First-principles data

r2SCAN with spin–orbit coupling run on In3VO7 (space group Cmcm), holes finished: peak thermoelectric power factor per relaxation time at 300 K = 21 ×10¹⁰ W/(m K² s), peak thermoelectric power factor per relaxation time at 600 K = 32 ×10¹⁰ W/(m K² s), peak thermoelectric power factor per relaxation time at 900 K = 34 ×10¹⁰ W/(m K² s)